DFT results

We ran r²SCAN on orthorhombic Rh5PdAl6 intermetallic in Immm and found that its bandwidth of hyperbolic dispersion is 0.00 eV and its absorptive part ε_2 of the interband dielectric function averaged from 800 to 2500 nm is 25.
We ran r²SCAN on monoclinic Ni8AlGe2 (nickel aluminum germanide) in C2/m and found that its bandwidth of hyperbolic dispersion is 0.00 eV and its absorptive part ε_2 of the interband dielectric function averaged from 800 to 2500 nm is 41.
We ran r²SCAN on Fe3Al in P63/mmc and found that its bandwidth of hyperbolic dispersion is 0.00 eV and its absorptive part ε_2 of the interband dielectric function averaged from 800 to 2500 nm is 34.
When trigonal SrScZn2Ga2 intermetallic in P-3m1 is calculated with r²SCAN, the bandwidth of hyperbolic dispersion is 0.00 eV and the absorptive part ε_2 of the interband dielectric function averaged from 800 to 2500 nm is 16.
When MgPd6Sb2 in P-62m is calculated with r²SCAN, the bandwidth of hyperbolic dispersion is 0.00 eV and the absorptive part ε_2 of the interband dielectric function averaged from 800 to 2500 nm is 39.
When rhombohedral CaCo2Ga intermetallic in R-3m is calculated with r²SCAN, the bandwidth of hyperbolic dispersion is 0.69 eV and the absorptive part ε_2 of the interband dielectric function averaged from 800 to 2500 nm is 12.
We ran r²SCAN on monoclinic Ca3Mg7Au4 intermetallic in C2/m and found that its bandwidth of hyperbolic dispersion is 0.00 eV and its absorptive part ε_2 of the interband dielectric function averaged from 800 to 2500 nm is 51.
We ran r²SCAN on tetragonal Ba2CdGa7 intermetallic in P-4m2 and found that its bandwidth of hyperbolic dispersion is 0.00 eV and its absorptive part ε_2 of the interband dielectric function averaged from 800 to 2500 nm is 34.